DFT results

r²SCAN molecular dynamics predicts that one impact of a neutral 5 eV O atom on freestanding monolayer h-BN (incident along the normal, on a line that passes 0.71 Å from B at the top and 0.73 Å from N at the top, slab at 0 K, at the moment of the greatest force on the projectile) (remark: one trajectory, not a mean) has a force on the bombarding species of 21.2 eV/Å, a rNN(projectile–B) of 1.19 Å and a projectile depth below the topmost host atom (negative if above) of -0.96 Å.

r²SCAN molecular dynamics gives one impact of a neutral 25 eV F atom on monolayer graphene in vacuum (incidence along the surface normal, lateral distance 1.10 Å to one C at the top and 1.11 Å to another C at the top, slab temperature 0 K, at peak projectile force) (remark: one trajectory, not a mean) a force on the bombarding species of 25.3 eV/Å, a rNN(projectile–C) of 1.33 Å, a projectile depth below the topmost host atom (negative if above) of -0.62 Å and a kinetic energy of the projectile of 9.91 eV.

r²SCAN molecular dynamics gives one impact of a neutral 15 eV Ar atom on W(110) loaded with 14.2 O per nm², starting from the bare surface (incident along the normal, on a line that passes 1.43 Å from O 1.2 Å above the top and 1.75 Å from O 1.2 Å above the top, slab at 0 K, at the moment of the greatest force on the projectile) (remark: one trajectory, not a mean) a force on the bombarding species of 17.1 eV/Å, a rNN(projectile–W) of 1.99 Å, a projectile depth below the topmost host atom (negative if above) of -1.62 Å and a kinetic energy of the projectile of 0.17 eV.

r²SCAN molecular dynamics predicts that one impact of a neutral 35 eV Ar atom on initially bare Si(100), with buckled dimers (p(2×2)), after adding 13.5 F per nm² (incident along the normal, aimed at a point 0.1 Å from the highest Si atom, on a line that passes 1.30 Å from F 0.8 Å above the top and 1.50 Å from F 0.6 Å above the top, slab at 0 K, at the moment of the greatest force on the projectile) (remark: one trajectory, not a mean) has a force on the bombarding species of 56.2 eV/Å, a rNN(projectile–Si) of 1.46 Å, a projectile depth below the topmost host atom (negative if above) of -1.33 Å and a kinetic energy of the projectile of 7.19 eV.

r²SCAN molecular dynamics gives one impact of a neutral 25 eV Kr atom on monoclinic-phase HfO2(-111) without adsorbates (perpendicular impact, aimed 0.80 Å laterally from an O atom 1.2 Å beneath the top and 1.59 Å from a Hf atom 1.2 Å beneath the top, 0 K slab, at the instant of greatest force on the projectile) (remark: one trajectory, not a mean) a force on the bombarding species of 25.8 eV/Å, a rNN(projectile–Hf) of 1.96 Å, a projectile depth below the topmost host atom (negative if above) of 0.10 Å and a kinetic energy of the projectile of 6.79 eV.

r²SCAN molecular dynamics predicts that one impact of a neutral 25 eV Ar atom on a-SiO2 bearing 4.1 Si–CH3 groups per nm² (normal incidence, aimed at a point 0.1 Å from the middle of the widest gap between the top atoms, trajectory passing 1.83 Å from an O atom 1.7 Å below the top and 1.53 Å from an O atom 2.5 Å below the top, slab at 0 K, at peak force on the projectile) (remark: one trajectory, not a mean; a learned potential made the glass) has a force on the bombarding species of 24.3 eV/Å, a rNN(projectile–Si) of 1.76 Å and a projectile depth below the topmost host atom (negative if above) of 2.41 Å.

r²SCAN molecular dynamics gives one impact of a neutral 50 eV Ar atom on adsorbate-free Si0.5Ge0.5(100) with p(2×2) dimer buckling (impact at θi = 75°, aimed 1.37 Å off Ge lying 1.4 Å below the top and 1.78 Å off Si lying 0.9 Å below the top, slab held at 0 K, at the moment of strongest force on the projectile) (remark: one trajectory, not a mean) a force on the bombarding species of 13.4 eV/Å, a rNN(projectile–Ge) of 1.91 Å, a projectile depth below the topmost host atom (negative if above) of 0.20 Å and a kinetic energy of the projectile of 43.89 eV.

r²SCAN molecular dynamics predicts that one impact of a neutral 25 eV H atom on rearranged a-Si3N4 slab with NH2 and NH species (incident along the normal, aimed at a point 0.1 Å from the highest Si atom, on a line that passes 0.60 Å from H 0.7 Å above the top and 0.66 Å from N at the top, slab at 0 K, at the moment of the greatest force on the projectile) (remark: one trajectory, not a mean; a learned potential made the glass) has a force on the bombarding species of 74.7 eV/Å, a rNN(projectile–Si) of 0.77 Å, a projectile depth below the topmost host atom (negative if above) of 2.12 Å and a kinetic energy of the projectile of 3.79 eV.